With MS-PBEl, we obtain for UV2 [P6/mmm] a volume of 16.1 Å³/atom. Calculations on C₆GeSi₅Sn₂ [R3m, rhombohedral] (under 5 GPa) with r2SCAN meta-GGA yield a density of states within about 0.4 eV of the Fermi level of 0.090 states/eV per atom.